Simulation summary

Q: What does HSE06 on r2SCAN geometries give for a Ga atom (neighbours O at 1.85, 1.86 and 1.90 Å; nearest metal Ga at 2.87 Å; 1.68 Å from the defect) with the most spin in its sphere at an O vacancy (charge +1; the missing O was bonded to 3 Ga; nearest metals Ga at 1.7 Å, Ga at 2.0 Å, Ga at 2.3 Å, Ga at 3.1 Å and Ga at 3.6 Å) in amorphous Ga2O3 (remark: a learned potential made the glass; this form is never the stable one in HSE06)?
A: The l = 0 component of the spin population in the atom's PAW augmentation sphere is 0.102 electrons, the p component of the local spin magnetization in the PAW sphere is 0.101 electrons and the atomic d spin population ρd within the PAW radius is 0.017 electrons.